Simulation summary

[r²SCAN+rVV10] free-standing (011) slab of monoclinic (P21/c) Hf0.5Zr0.5O2 with 8 cation layers, Hf and Zr in alternate planes, with 3 HCl taken up on each face per 38 Å² cell (remark: not checked against measurements; some molecules are loosely bound and turn easily; sensitive to the arrangement of H): mean Bader charge of OH bound to 2 cations (at the face with the higher vacuum level) = -0.66 e, mean bond length of OH bound to 3 cations (at the face with the higher vacuum level) = 2.29 Å, mean Bader charge of OH bound to 3 cations (at the face with the higher vacuum level) = -0.70 e
[r²SCAN+rVV10] unsupported (101) slab of rutile GeO2 (space group P42/mnm) containing 6 cation layers, 2×1 cell, with 5 HF taken up on each face per 46 Å² cell (remark: not checked against measurements; some molecules are loosely bound and turn easily; sensitive to the arrangement of H): mean Bader charge of OH bound to 2 cations (at the face with the higher vacuum level) = -0.60 e